DFT results

HSEsol+SOC run on Ti2Au2AlGa (P-4m2) finished: lowest optical phonon at the zone centre (negative if imaginary) = 107.6 cm⁻¹